Simulation summary

Task: estimate the hybrid DFT (HSE06) result for Ta on Hf's site next to interstitial N in monoclinic HfO2 (P21/c) (in its lowest form at each charge) (remark: the pair may not be bound; not checked against measurements).
Answer: (2+/0) CTL above the VBM 2.18 eV, pressure dependence of the (+2/0) level above EV, d(ET − EV)/dP 15 meV/GPa and pressure derivative of the (+2/0) level depth below the conduction-band minimum -15 meV/GPa

Q: What does r²SCAN with HSE06 band edges give for S replacing O (S_O) in ordered Mg0.5Zn0.5O (Pmc21) (ordered alloy structure, 2a position with a local environment of 2 Mg and 2 Zn, site–neighbour distances averaging 1.98 Å) (remark: the host's gap may be too narrow)?
A: The (2+/+) CTL above the VBM is 0.41 eV, the (2+/+) CTL below the CBM is 3.46 eV, the (+/0) CTL above the VBM is 0.88 eV and the donor ionization energy (+/0) is 2.99 eV.

Q: What does r²SCAN with HSE06 band edges give for Rh replacing Zr (Rh_Zr) in ordered Hf0.5Zr0.5O2 (Cmmm) (remark: less sure for a partly filled d or f shell; the host's gap may be too narrow)?
A: The (−/2−) CTL above the VBM is 3.97 eV, the (−/2−) CTL below the CBM is 1.32 eV, the (2−/3−) CTL above the VBM is 4.32 eV and the (2−/3−) CTL below the CBM is 0.97 eV.

Task: estimate the HISS result for the Ge–Si complex (Ge_Si–Si_i) in elemental silicon (net magnetization 0 μB (q = +2), 1 μB (q = +1)) (remark: one charge is never the lowest (negative U); this method missed its lab check).
Answer: (2+/+) CTL above the VBM 0.87 eV and (2+/+) CTL below the CBM 0.55 eV

Q: What does hybrid DFT (HSE06) give for the Li–Sn complex (Li_Ga–Sn_Ga) in β-gallium sesquioxide (C2/m) (ground-state configuration in each charge state) (remark: its two charges lie on unlike sites or axes; not checked against measurements)?
A: The (+/0) CTL above the VBM is 1.01 eV, the pressure dependence of the (+1/0) level above EV, d(ET − EV)/dP is -2 meV/GPa and the pressure derivative of the (+1/0) level depth below the conduction-band minimum is 48 meV/GPa.

Q: What does PBEsol on r²SCAN geometries give for an extra Au atom in organosilicate glass (SiCOH) with CH2 as a quarter of its bridges (mean over cells' lowest sites) (remark: not checked against measurements; the glass is a bond-switching model)?
A: The (+/−) CTL above the VBM is 2.08 eV.

Task: estimate the HISS result for the Be–Cl complex (Be_Si–Cl_C) in 4H-carborundum (hk configuration, C(h) and Si(k) sites, total magnetic moment 1 μ_B for q = 0 and 0 μ_B for q = -1) (remark: depends on the cell's size; this method missed its lab check).
Answer: acceptor ionization energy (0/−) 3.26 eV and (0/−) CTL below the CBM 0.43 eV

Task: estimate the HISS result for the P–Sb complex (P_Ge–Sb_Ge) in germanium (net magnetization 1 μB (q = +1), 0 μB (q = 0)) (remark: one charge is never the lowest (negative U); it has rearranged away from the named sites; the pair isn't bound at some charges; this method missed its lab check).
Answer: (+/0) CTL above the VBM 0.54 eV and donor ionization energy (+/0) 0.53 eV

Task: estimate the dielectric-dependent range-separated hybrid r²SCAN result for substitutional Al on the Sn site in freestanding SnO monolayer (remark: the same atoms are lower as another defect; such values missed their lab check).
Answer: acceptor ionization energy (0/−) 3.69 eV, (0/−) CTL below the CBM 1.93 eV and ε(0/-1) − E_vac -3.36 eV

Task: estimate the DD-r²SCAN result for W replacing Al (W_Al) in alpha-aluminum(III) oxide (R-3c) (net magnetization 2 μB (q = -1), 1 μB (q = -2)) (remark: one charge is never the lowest (negative U); a lower state was found).
Answer: (−/2−) CTL above the VBM 9.41 eV and (−/2−) CTL below the CBM 0.74 eV

Task: estimate the r²SCAN+rVV10 result for Nb adatom on free-standing monolayer 2H-WSe2 (remark: the same atoms are lower as another defect; such values missed their lab check).
Answer: (2+/+) CTL above the VBM -0.39 eV, (2+/+) CTL below the CBM 2.09 eV, ε(+2/+1) − E_vac -5.73 eV, (+/0) CTL above the VBM 0.65 eV, donor ionization energy (+/0) 1.05 eV and ε(+1/0) − E_vac -4.70 eV

Task: estimate the G₀W₀@r²SCAN + r²SCAN relaxation energies result for As replacing La (As_La) in rhombohedral lanthanum aluminium oxide (R-3c) (remark: r2SCAN misplaces the host's 4f levels; the host's gap may be too narrow; not converged with the cell's size; not checked against measurements).
Answer: acceptor ionization energy (0/−) 4.44 eV and (−/2−) CTL above the VBM 4.84 eV

Task: estimate the hybrid DFT (HSE06) result for Ba replacing Y (Ba_Y) in rhombohedral yttrium oxide fluoride (remark: the host's gap may be too narrow; not checked against measurements).
Answer: (3+/2+) CTL above the VBM 0.32 eV, (3+/2+) CTL below the CBM 6.32 eV, (2+/+) CTL above the VBM 0.70 eV, (2+/+) CTL below the CBM 5.94 eV, (+/−) CTL above the VBM 1.43 eV and (+/−) CTL below the CBM 5.21 eV

Task: estimate the HSE06 + a hydrogenic model with r²SCAN's band mass result for Gd on Ge's site in Ge4Se3S (P-1) (an ordered alloy, on the 2i site with 1 S + 2 Se neighbours at a mean 2.53 Å) (remark: this method missed its lab check; 4f levels left out).
Answer: (+/0) CTL above the VBM 1.45 eV and donor ionization energy (+/0) 0.01 eV

Q: What does hybrid DFT (HSE06) give for the Al–P complex (Al_Ga–P_N) in gallium mononitride (net magnetization 1 μB (q = +1), 0 μB (q = 0)) (remark: the pair isn't bound at some charges)?
A: The (+/0) CTL above the VBM is 0.20 eV and the donor ionization energy (+/0) is 3.02 eV.

Task: estimate the DFT (r2SCAN) result for the Ga–Mg complex (Ga_Si–Mg_Si) in α-quartz silicon(IV) oxide (P3221) (ground-state configuration in each charge state) (remark: not checked against measurements).
Answer: acceptor ionization energy (0/−) 1.72 eV

Task: estimate the hybrid DFT (HSE06) result for B on Be's site next to Li on Be's site in wurtzite BeO (P63mc) (in its lowest form at each charge) (remark: not checked against measurements).
Answer: (+/0) CTL above the VBM 0.32 eV, pressure dependence of the (+1/0) level above EV, d(ET − EV)/dP -7 meV/GPa and pressure derivative of the (+1/0) level depth below the conduction-band minimum 57 meV/GPa

Task: estimate the DD-RSH-CAM result for P replacing Al (P_Al) in magnesium aluminium oxide spinel (remark: the host's gap may be too wide).
Answer: (2+/0) CTL above the VBM 6.10 eV and (2+/0) CTL below the CBM 3.13 eV

Q: What does r²SCAN+rVV10 on r²SCAN geometries give for amorphous MgAl2O4 with one added Mo atom (most stable site in each amorphous cell, cell-averaged) (remark: not checked against measurements; a learned potential made the glass)?
A: The (4+/3+) CTL above the VBM is 1.52 eV, the (3+/2+) CTL above the VBM is 2.43 eV, the (2+/+) CTL above the VBM is 2.76 eV and the (+/0) CTL above the VBM is 3.56 eV.

Task: estimate the hybrid DFT (HSE06) result for Ru at an interstitial site (Ru_i) in zircon-type ZrSiO4 (remark: a lower state may be missing; less sure for a partly filled d or f shell; a charge may not be stable; the host's gap may be too narrow; this method missed its lab check).
Answer: (2+/+) CTL above the VBM 4.03 eV, (2+/+) CTL below the CBM 2.42 eV, (+/0) CTL above the VBM 4.21 eV and donor ionization energy (+/0) 2.25 eV

Task: estimate the hybrid DFT (HSE06) result for an O self-interstitial (O_i) in magnesium monoxide (net magnetization 1 μB (q = -1), 0 μB (q = -2)) (remark: one charge is never the lowest (negative U)).
Answer: (−/2−) CTL above the VBM 4.75 eV and (−/2−) CTL below the CBM 1.79 eV

Task: estimate the r²SCAN+rVV10 result for an adatom of Ni on free-standing monolayer WS2 (2H) under 2% biaxial compression (remark: such values missed their lab check).
Answer: (+/0) CTL above the VBM -0.07 eV, donor ionization energy (+/0) 2.17 eV, ε(+1/0) − E_vac -5.93 eV, acceptor ionization energy (0/−) 2.39 eV, (0/−) CTL below the CBM -0.28 eV and ε(0/-1) − E_vac -3.48 eV

Q: What does r²SCAN+rVV10 on r²SCAN geometries give for an extra nickel atom in amorphous SiOₓ where x = 1.5 (most stable site in each amorphous cell, cell-averaged) (remark: not checked against measurements; the glass is a bond-switching model; inside a band)?
A: The (2+/+) CTL above the VBM is -0.51 eV.

Q: What does r²SCAN with HSE06 band edges give for Ni replacing Al (Ni_Al) in ordered Ga0.75Al0.25P (P-43m) (alloy with an ordered atomic arrangement) (remark: less sure for a partly filled d or f shell; this method missed its lab check)?
A: The acceptor ionization energy (0/−) is 0.90 eV, the (0/−) CTL below the CBM is 1.38 eV, the (−/2−) CTL above the VBM is 1.62 eV and the (−/2−) CTL below the CBM is 0.67 eV.